r2SCAN+rVV10 gives LaCuPCl [R-3m] an average Bader volume of La of 21.1 Å^3, an average Bader volume of Cu of 14.1 Å^3, an average Bader volume of P of 22.8 Å^3 and an average Bader volume of Cl of 32.3 Å^3.
r2SCAN meta-GGA predicts that SrCrSeO6 [C2] has a n(Cr 3d) per atom summed over filled states of 3.9, an occupied Cr 3d band center relative to the valence band maximum of -2.88 eV, a n(Se 4p) per atom summed over filled states of 1.4, an occupied Se 4p band center relative to the valence band maximum of -7.04 eV, a n(O 2p) per atom summed over filled states of 4.9 and an occupied O 2p band center relative to the valence band maximum of -3.34 eV.